First-principles data

[r2SCAN] tetragonal tellurium dioxide (TeO2) [P42/mnm, No. 136]: bulk modulus B_0 = 161 GPa [observed: TeO2 (paratellurite, P41212): bulk modulus = 44.4 GPa (powder, isothermal, diamond anvil cell XRD)]
[r²SCAN+rVV10] monoclinic BaY2O2F6 [C2/m, No. 12]: density = 4.73 g/cc, energy relative to competing phases = 105 meV atom⁻¹, cohesive energy per atom = 5.86 eV atom⁻¹
[r²SCAN's bands fitted to HSE06's (with spin-orbit coupling)] rhombohedral Zr7I6Br8 [R3, No. 146], temperature: 900, bands: hse06, doping: 19: bandgap of the input band structure (HSE06 with spin-orbit coupling, negative if the bands overlap) = 1.00 eV
[r2SCAN] orthorhombic HfGeNbN4 [C2221, No. 20]: net spin moment = 0.00 Bohr magnetons per atom
[r2SCAN] rhombohedral aluminum arsenite (AlAsO3) [R-3, No. 148]: ΔH_f = -2.29 eV atom⁻¹
[HSE06] LaTa3O6 [P6322]: calculated smallest direct band-gap energy E_g,dir = 2.47 eV, calculated E_g^SOC = 2.08 eV, density = 9.59 g/cc, energy relative to competing phases = 20 meV atom⁻¹
[r²SCAN+rVV10] wurtzite beryllium sulfide [P63mc, No. 186], temperature: 300, grain: 20: c-axis lattice thermal conductivity at 300 K from the Boltzmann transport equation with r2SCAN = 123.50 W m⁻¹ K⁻¹
[HSEsol] orthorhombic Sn3InNaGe2 [P21212, No. 18]: calculated VBM–CBM gap = 0.47 eV
[r²SCAN, intrinsic part, bands filled at 300 K] HfTa9Nb2C6 [P31m] (remark: two meshes differ by 13): unconventional spin Hall conductivity (r²SCAN, spin polarisation along the spin flow) = 13 ħ/e S/cm
[strained cells' levels (r²SCAN, without spin-orbit coupling)] LaOS [Cmce]: electron DP constant = 2.5 eV
[r²SCAN+rVV10] altaite (lead telluride), (210) surface plane: surface energy = 0.43 J m⁻²
[r2SCAN] V2CH [P-3m1], (01-11) surface: surface energy = 1.59 J m⁻²
[r²SCAN+rVV10] tetragonal Bi2La3Te3 [P4/nmm, No. 129]: net spin moment = 0.00 Bohr magnetons per atom
[r2SCAN] TlYS2 [R-3m]: net spin moment = 0.00 Bohr magnetons per atom
[r2SCAN] orthorhombic SnZnBaS4 [Ama2, No. 40]: ε_∞ = 4.90
[DD-r²SCANH with spin-orbit coupling] Hg3Te2I2 [C2]: DD-r²SCANH E_g(min. direct) − E_g(fundamental) = 0.01 eV